First-principles data

PET-OMat-S (machine-learned potential) run on Y4AuAsSe2 (P2/m), neutral Au vacancy, 32-atom cell, from the pure elements finished: formation enthalpy = 1.7 eV
MACE-MPA-0+D3(BJ) (machine-learned potential) run on MgZn6O7 (R3), neutral O vacancy (site 2 of 3), 28-atom cell, from the pure elements finished: formation enthalpy = 4.8 eV
PET-MAD-S 1.6 (machine-learned potential) run on MoSi (P4/nmm), neutral H interstitial, 32-atom cell, Mo-rich finished: formation enthalpy = 0.4 eV
HSE06 run on Mg₈YAg₄ (C2/m, no. 12), neutral Mg_Ag, 26-atom supercell, elemental reference states (remark: doubtful: it includes the strain energy of another functional's geometry) finished: formation enthalpy = 0.5 eV
r2SCAN run on Mo₃Ni (Pm3̄n, no. 223), neutral Vac_Mo, 32-atom host supercell, Mo-rich regime finished: formation enthalpy = 2.7 eV
r2SCAN+SOC run on La₂Pt₃IrSn₄ (C222, no. 21), neutral Vac_La, 30-atom supercell, elemental reference states (remark: doubtful: it includes the strain energy of another functional's geometry) finished: formation enthalpy = 4.3 eV
PBEsol run on La3Se2S (P-3m1), neutral La vacancy (next to 6 Se), 24-atom cell, from the pure elements finished: formation enthalpy = 2.2 eV
PBEsol run on Cs₂Sn₂O₃ (R3̄m, no. 166), neutral Vac_O, 28-atom supercell, elemental reference states finished: formation enthalpy = 3.9 eV
r2SCAN+SOC run on CuZnBi (F4̄3m, no. 216), neutral Zn_Bi, 24-atom supercell, elemental reference states finished: formation enthalpy = 0.1 eV
PBEsol run on BaSrPt (P3m1, no. 156), neutral Vac_Ba, 27-atom supercell, elemental reference states finished: formation enthalpy = 2.7 eV
r2SCAN run on NiCu3 (C2/m), neutral He interstitial, 32-atom cell, Cu-rich finished: formation enthalpy = 4.3 eV
r2SCAN+D4 run on Cu₂SiSe₄ (I4̄2m, no. 121), neutral Vac_Cu, 35-atom supercell, elemental reference states finished: formation enthalpy = 1.5 eV
r2SCAN run on Al₃P₂As (Pm, no. 6), neutral Vac_As (site 1 of 2), 48-atom supercell, elemental reference states finished: formation enthalpy = 4.4 eV
N12 run on ordered Zr₀.₁₂₅Ti₀.₈₇₅N (Cmmm, no. 65), neutral Vac_Ti (site 2 of 4), 32-atom supercell, elemental reference states (remark: doubtful: it includes the strain energy of another functional's geometry) finished: formation enthalpy = 4.3 eV
optB88-vdW run on In₂GaP₂As (P3̄m1, no. 164), neutral Vac_P, 24-atom supercell, elemental reference states (remark: doubtful: it includes the strain energy of another functional's geometry) finished: formation enthalpy = 0.1 eV
WC run on Pt2Zn3Sn2 (P63/mmc), neutral Zn interstitial, 42-atom cell, from the pure elements (remark: doubtful: it includes the strain energy of another functional's geometry) finished: formation enthalpy = 0.8 eV
r2SCAN+SOC run on CsRb₂Ag₃Bi₂ (R3̄m, no. 166), neutral Vac_Rb, 32-atom supercell, elemental reference states (remark: doubtful: it includes the strain energy of another functional's geometry) finished: formation enthalpy = 1.8 eV
r2SCAN run on MgPt₂Ga (P6₃/mmc, no. 194), neutral Mg_Ga, 32-atom supercell, elemental reference states finished: formation enthalpy = 0.1 eV
SevenNet-0 (machine-learned potential) run on Co2CuAl2 (R-3m), neutral Cu vacancy, 35-atom cell, from the pure elements finished: formation enthalpy = 0.8 eV
PBEsol run on CdHg2SeTe2 (Imm2), neutral Te interstitial, 30-atom cell, from the pure elements finished: formation enthalpy = 1.1 eV
r2SCAN+SOC run on ZrPtIn (F-43m), neutral Pt vacancy, 24-atom cell, from the pure elements finished: formation enthalpy = 3.2 eV
PBEsol run on Fe₃Co₄Pt (I4/mmm, no. 139), neutral Co_Fe (14-fold site), 32-atom supercell, elemental reference states finished: formation enthalpy = 0.3 eV
MS-PBEl run on MgPt₆Al (P4/mmm, no. 123), neutral Vac_Pt (next to 4 Al and 8 Pt), 32-atom supercell, elemental reference states (remark: doubtful: it includes the strain energy of another functional's geometry) finished: formation enthalpy = 2.0 eV
HSE06 run on ordered Mg₀.₂₅Cd₀.₅Hg₀.₂₅Te (I4̄2m, no. 121), neutral Cdᵢ, 40-atom supercell, elemental reference states finished: formation enthalpy = 2.0 eV
HSE06 run on CoPdAs₆ (C2/m, no. 12), neutral Oᵢ, 32-atom supercell, elemental reference states (remark: doubtful: it includes the strain energy of another functional's geometry) finished: formation enthalpy = -0.8 eV
PBEsol run on LiTl₂TiCl₆ (R3̄, no. 148), neutral Vac_Li, 40-atom supercell, elemental reference states finished: formation enthalpy = 1.6 eV
HSE06 run on Ni6BSi2 (P31m), neutral Ni vacancy (12-fold site), 27-atom cell, from the pure elements (remark: doubtful: it includes the strain energy of another functional's geometry) finished: formation enthalpy = 1.7 eV
r2SCAN+SOC run on La2Pt2SbP (P3m1), neutral Sb vacancy, 24-atom cell, from the pure elements finished: formation enthalpy = 2.3 eV
r2SCAN run on ordered W₀.₆₂₅Mo₀.₃₇₅ (Pmm2, no. 25), neutral Vac_Mo (next to 2 Mo and 6 W), 32-atom host supercell, W-rich regime finished: formation enthalpy = 3.6 eV
rVV10 run on Au (R-3m), neutral O interstitial, 27-atom cell, from the pure elements (remark: doubtful) finished: formation enthalpy = 0.9 eV
r2SCAN run on RuPtNi2Si8 (P-1), neutral Ni vacancy, 36-atom cell, from the pure elements finished: formation enthalpy = 2.8 eV
MS-B86bl run on ordered Hf₀.₅Ti₀.₅PtSe₄ (P2/m, no. 10), neutral Vac_Se (site 2 of 4), 24-atom supercell, elemental reference states (remark: doubtful: it includes the strain energy of another functional's geometry) finished: formation enthalpy = 1.8 eV